DFT results

## ZrSiO4 (I41/amd), N on O's site next to Y on Zr's site
r2SCAN results
remark: N_O–Y_Zr(+4) may not be converged; the host may rearrange around N_O–Y_Zr(+4); N_O(+5) can rearrange into a lower defect; N_O(+5) may not be converged; the host may rearrange around N_O(+5)
binding energy (positive if they attract) (N_O(+5) + Y_Zr(-1) → N_O–Y_Zr(+4)): 1.90 eV